{"formula": "V2Ga3Al4", "sg": "C2/m", "xc": "r2SCAN", "C46 [GPa]": 7.4}